compound  system  theory  remark  harm. freq. [cm⁻¹]
β-Si$_3$N$_4$(0001) with 6.0 NH$_2$/nm² and 6.0 NH/nm²  band of the bend of NH bonded to two B and Si (the higher in wavenumber of 2 such; one mode per cell) at the reacting site after the step N-H* + B2H6 → N-B2H5* + H2, 1.5 nm² cell  DFT (PBEsol)  such values missed their lab check in r2SCAN+rVV10; the product may have lower forms  1327